Simulation summary

| crystal | case | method | remark | result |
|---|---|---|---|---|
| a rearranged form of hydroxylated tetragonal SrTiO3(001), SrO-ended, with OH that bridge two Sr and lattice OH, after adsorbing 1.7 HCl per nm² | 1.21 nm² cell | r2SCAN+rVV10 | a rebuilt layer, which a real surface needn't reach | mean Bader charge (added Cl bonded to 2 Sr) -0.81 e; mean Cl-Sr bond length (added Cl bonded to 2 Sr) 3.003 Å |
| initially bare Si-Co-Si-trilayer-terminated CoSi2(111) after adsorption of 16.4 Cl per nm² | 1.10 nm² cell | r2SCAN+rVV10 | a rebuilt layer, which a real surface needn't reach; r2SCAN+rVV10's magnetism here may be an artefact | mean Bader charge (added Cl bonded to 1 Si) -0.75 e; mean Cl-Si bond length (added Cl bonded to 1 Si) 2.054 Å |
| initially clean Rh(111) after adsorption of 4.0 Br atoms per nm² | 0.75 nm² cell | r2SCAN+rVV10 | r2SCAN+rVV10's magnetism here may be an artefact | mean Bader charge (added Br bonded to 3 Rh, in an fcc hollow) -0.30 e; mean Br-Rh bond length (added Br bonded to 3 Rh, in an fcc hollow) 2.556 Å |
| GaAs(110) (initially clean) + 8.9 HCl(ads) per nm² | 1.35 nm² cell | r2SCAN+rVV10 | a rebuilt layer, which a real surface needn't reach | mean Bader charge (added Cl bonded to 1 Ga) -0.60 e; mean Cl-Ga bond length (added Cl bonded to 1 Ga) 2.170 Å |
| 4H polytype SiC(11-20), adsorbed F coverage 11.2 nm⁻² on the initially clean surface | 1.07 nm² cell | r2SCAN+rVV10 | a rebuilt layer, which a real surface needn't reach | mean Bader charge (added F bonded to 1 Si) -0.86 e; mean F-Si bond length (added F bonded to 1 Si) 1.586 Å |
| (001)-oriented anatase-phase TiO2 with HBr adsorbed on its previously bare surface at an areal density of 1.6 nm⁻² | 1.28 nm² cell | r2SCAN+rVV10 | a rebuilt layer, which a real surface needn't reach; the starting surface has a lower form | mean Bader charge (added Br bonded to 1 Ti) -0.57 e; mean Br-Ti bond length (added Br bonded to 1 Ti) 2.466 Å |
| β-Si3N4(10-10) with 4.5 NH2 per nm² and 4.5 NH per nm², after exchanging 0.8 NH2 per nm² for Br | 1.32 nm² cell | r2SCAN+rVV10 | - | mean Bader charge (added Br bonded to 1 Si) -0.76 e; mean Br-Si bond length (added Br bonded to 1 Si) 2.304 Å |
| hydroxylated monoclinic ZrO2(-111), with 4.5 bridging OH per nm², after adsorbing 3.0 HCl per nm² | 1.33 nm² cell | r2SCAN+rVV10 | a rebuilt layer, which a real surface needn't reach | mean Bader charge (added H bonded to 1 O) 0.62 e; mean H-O bond length (added H bonded to 1 O) 0.978 Å |
| H adsorbed on clean cubic TaN(100), coverage 7.8 nm⁻² | 0.77 nm² cell | r2SCAN+rVV10 | a rebuilt layer, which a real surface needn't reach; r2SCAN+rVV10's magnetism here may be an artefact; the starting surface has a lower form | mean Bader charge (added H bonded to 2 Ta) -0.55 e; mean H-Ta bond length (added H bonded to 2 Ta) 1.930 Å |
| initially bare AlN(10-10), after adsorbing 2.2 Cl per nm² | 0.93 nm² cell | r2SCAN+rVV10 | - | mean Bader charge (added Cl bonded to 1 Al) -0.82 e; mean Cl-Al bond length (added Cl bonded to 1 Al) 2.126 Å |
| clean rutile GeO2(110) surface after O → 2 Br exchange at 0.9 O sites per nm² | 1.07 nm² cell | r2SCAN+rVV10 | sensitive to the slab's thickness | mean Bader charge (added Br bonded to 1 Ge) -0.44 e; mean Br-Ge bond length (added Br bonded to 1 Ge) 2.322 Å |
| initially clean W(110) after adsorption of 3.5 Br atoms per nm² | 0.85 nm² cell | r2SCAN+rVV10 | - | mean Bader charge (added Br bonded to 3 W) -0.54 e; mean Br-W bond length (added Br bonded to 3 W) 2.694 Å |